| Compound | Symmetry | Functional | Bulk modulus [GPa] |
|---|---|---|---|
| Bi$_3$Fe$_5$O$_{12}$ | Ia$\bar{3}$d | r²SCAN+U | 135 |
| Mo$_7$TeO$_{24}$ | P1 | DFT-r2SCAN | 50 |
| Hf$_2$B$_3$ | Cmcm | DFT-r2SCAN | 231 |
| TlPb$_3$Te$_4$ | Pm$\bar{3}$m | DFT-r2SCAN | 40 |
| CrMn$_5$RhIr$_5$Pd | I4mm | DFT-r2SCAN | 207 |
| ScMg17Ge9 | I-4m2 | DFT-r2SCAN | 56 |
| Co$_2$Ga$_2$GeSb | R3m | DFT-PBEsol | 119 |
| Ti4Cd2C3 | P-3m1 | DFT-r2SCAN | 141 |
| Mg4N2Te | Fd-3m | r²SCAN+rVV10 | 84 |
| MnFe$_3$Co$_4$ | Im$\bar{3}$m | DFT-r2SCAN | 203 |
| MoIr$_5$Pt$_3$ | Imm2 | DFT-r2SCAN | 324 |
| Al13AsP10Se3 | P3 | r²SCAN+rVV10 | 75 |
| Cu$_3$FeS$_4$ | I$\bar{4}$2m | r²SCAN+rVV10 | 89 |
| (SF$_6$)(F$_2$) | R$\bar{3}$ | r²SCAN+rVV10 | 9 |
| Cu2HgSiSe2S2 | C2 | r²SCAN+rVV10 | 77 |
| Y$_3$Pd$_{20}$Si$_6$ | Fm$\bar{3}$m | DFT-r2SCAN | 167 |